First-principles data

crystal  symmetry  method  result
tetragonal Ta4NbC4 (001) surface  I4/m  RPBE  RPBE adsorption energy of H -0.333 eV
tetragonal ZrTaN2  P4/mmm  LDA  modulus of rigidity 164 GPa; modulus of elasticity 423 GPa